Mn4Fe4Co [I4/mmm]; PET-OMat-S (machine-learned potential); elastic tensor component C$_{44}$: 118.1 GPa; maximum zone-centre phonon frequency ω$_{max}$ of the modelled cell: 276.4 cm⁻¹; VRH Poisson's ratio: 0.293; longitudinal sound velocity v$_{l}$ (polycrystalline): 5.825 km/s; v$_{t}$ (polycrystal): 3.149 km/s; elastic Debye temperature θ$_{D}$: 467.0 K
ScZrRuIn [P4mm]; r2SCAN; average volume per atom: 19.5 Å3/atom
Nb3Hg2 [I4/mmm]; r2SCAN; crystal density: 11.76 g/cm³; ⟨d$_{NN}$⟩: 2.886 angstrom; Hg–neighbour distance averaged over the 14 closest atoms: 3.179 angstrom
CuGa$_{2}$PS$_{2}$ [I-4m2]; PET-OMAD-S (machine-learned potential); VRH shear modulus G: 36.61 GPa; E$_{Hill}$: 95.50 GPa; VRH Poisson's ratio: 0.304; longitudinal sound velocity v$_{l}$ (polycrystalline): 5.460 km/s; v$_{t}$ (polycrystal): 2.896 km/s; elastic Debye temperature θ$_{D}$: 361.7 K